Computed values

Compound	Symmetry	Functional	Result
monoclinic CdMnO2	C2/m, monoclinic	DFT (PBE)	E_form -1.15 eV/atom
tetragonal CaPbTi2O6	P4mm, tetragonal	GLLB-SC	hole conductivity effective mass (directional harmonic mean) 0.936 m_0
Zn4Se3Te	P3m1	HSE06 hybrid DFT	calculated bandgap energy 1.61 eV
tetragonal GeBi2Se2Te2	I-4m2, tetragonal	DFT (PBE)	E_form -0.12 eV/atom